DFT results

V₃Zn in Cmmm, no. 65 | r2SCAN meta-GGA (remark: the magnetic order is undecided) | maximum local moment m_max: 0.56 μB | volume magnetization μ_0M: 0.00 T | Fermi-level spin polarization magnitude: 0.00 % | E(lowest non-FM order) − E(FM): -1 meV per magnetic atom
La3ZnSi2 in Cmcm | r2SCAN+rVV10 | maximum local moment m_max: 0.10 μB | volume magnetization μ_0M: 0.00 T | Fermi-level spin polarization magnitude: 0.00 % | E(lowest non-FM order) − E(FM): -7 meV per magnetic atom
CsSmMnSe₃ in Cmcm, no. 63 | r2SCAN meta-GGA (remark: 4f moments left out) | maximum local moment m_max: 4.16 μB | volume magnetization μ_0M: 0.00 T | E(lowest non-FM order) − E(FM): -58 meV per magnetic atom
MgFeCr₄O₈ in F4̄3m, no. 216 | r2SCAN meta-GGA (remark: the magnetic order is undecided) | maximum local moment m_max: 3.22 μB | volume magnetization μ_0M: 0.16 T
LaZr₉O₂₀ in P1, no. 1 | r2SCAN meta-GGA (remark: the magnetic order is undecided) | maximum local moment m_max: 0.62 μB | volume magnetization μ_0M: 0.03 T | E(lowest non-FM order) − E(FM): 0.0 meV per magnetic atom
Y10Sn3Te3 in P-62m | r2SCAN+rVV10 | maximum local moment m_max: 0.29 μB | volume magnetization μ_0M: 0.08 T | Fermi-level spin polarization magnitude: 6 % | E(lowest non-FM order) − E(FM): 7 meV per magnetic atom
Gd₂AsO₅ in P4/n, no. 85 | r2SCAN meta-GGA (remark: the magnetic order is undecided) | maximum local moment m_max: 6.85 μB | volume magnetization μ_0M: 0.00 T | E(lowest non-FM order) − E(FM): -2 meV per magnetic atom
YCrO₄ in I4₁/amd, no. 141 | r2SCAN meta-GGA | maximum local moment m_max: 0.80 μB | volume magnetization μ_0M: 0.15 T | E(lowest non-FM order) − E(FM): 16 meV per magnetic atom
MgCo₂Mn₂O₈ in Imm2, no. 44 | r2SCAN+U | maximum local moment m_max: 2.65 μB | volume magnetization μ_0M: 0.00 T | E(lowest non-FM order) − E(FM): -1 meV per magnetic atom
Fe₅Pt in Cmmm, no. 65 | r2SCAN meta-GGA | maximum local moment m_max: 2.98 μB | volume magnetization μ_0M: 2.27 T | Fermi-level spin polarization magnitude: 31 % | E(lowest non-FM order) − E(FM): 192 meV per magnetic atom
Cu2AsS4 in I-42m | r2SCAN+rVV10 (remark: the magnetic order is undecided) | maximum local moment m_max: 0.12 μB | volume magnetization μ_0M: 0.05 T | Fermi-level spin polarization magnitude: 23 % | E(lowest non-FM order) − E(FM): 2 meV per magnetic atom
Sr2DyMoO6 in P21/c | r2SCAN+rVV10 (remark: 4f moments left out; the magnetic order is undecided) | maximum local moment m_max: 0.51 μB | volume magnetization μ_0M: 0.08 T | E(lowest non-FM order) − E(FM): 1 meV per magnetic atom
LiMnSnO₄ in Imma, no. 74 | r2SCAN+U | maximum local moment m_max: 3.39 μB | volume magnetization μ_0M: 0.00 T | E(lowest non-FM order) − E(FM): -32 meV per magnetic atom
MgMo₂O₄ in I4̄m2, no. 119 | r2SCAN meta-GGA | maximum local moment m_max: 0.86 μB | volume magnetization μ_0M: 0.00 T
Li2CoSiO4 in Pna21 | r2SCAN+U | maximum local moment m_max: 2.50 μB | volume magnetization μ_0M: 0.00 T | E(lowest non-FM order) − E(FM): -5 meV per magnetic atom
KMn₃O₆ in C2/c, no. 15 | r2SCAN+U (remark: the magnetic order is undecided) | maximum local moment m_max: 3.34 μB | volume magnetization μ_0M: 0.82 T | E(lowest non-FM order) − E(FM): 0.0 meV per magnetic atom
CoMnV4O12 in C2 | r2SCAN+U | maximum local moment m_max: 4.10 μB | volume magnetization μ_0M: 0.38 T | E(lowest non-FM order) − E(FM): 1 meV per magnetic atom
GaCrO₃ in R3̄, no. 148 | HSEsol | maximum local moment m_max: 2.41 μB | volume magnetization μ_0M: 0.00 T | E(lowest non-FM order) − E(FM): -44 meV per magnetic atom
AgGaCr₄S₈ in F4̄3m, no. 216 | r2SCAN meta-GGA | maximum local moment m_max: 2.74 μB | volume magnetization μ_0M: 0.00 T | E(lowest non-FM order) − E(FM): -4 meV per magnetic atom
NiPdF₆ in R3̄, no. 148 | r2SCAN+U | maximum local moment m_max: 1.73 μB | volume magnetization μ_0M: 0.25 T | E(lowest non-FM order) − E(FM): 1 meV per magnetic atom; vs lab value: saturation moment per atom 0.177 μB (LiSbF6 type, 4.2 K, magnetization vs 1/H)
Ca₂La in Cmcm, no. 63 | r2SCAN meta-GGA | maximum local moment m_max: 0.41 μB | volume magnetization μ_0M: 0.08 T | Fermi-level spin polarization magnitude: 21 % | E(lowest non-FM order) − E(FM): 9 meV per magnetic atom
U₂Fe₃Si in P6₃/mmc, no. 194 | r2SCAN meta-GGA | maximum local moment m_max: 2.17 μB | volume magnetization μ_0M: 0.19 T | Fermi-level spin polarization magnitude: 48 %
SrCoRuO₅ in C2/c, no. 15 | r2SCAN meta-GGA | maximum local moment m_max: 2.59 μB | volume magnetization μ_0M: 0.11 T
B20 CrSi | r2SCAN meta-GGA (remark: the magnetic order is undecided) | maximum local moment m_max: 2.04 μB | volume magnetization μ_0M: 0.28 T | Fermi-level spin polarization magnitude: 6 % | E(lowest non-FM order) − E(FM): -21 meV per magnetic atom